1. hexagonal close-packed technetium: optB86b-vdW bulk modulus 313 GPa [observed: bulk modulus 281 GPa]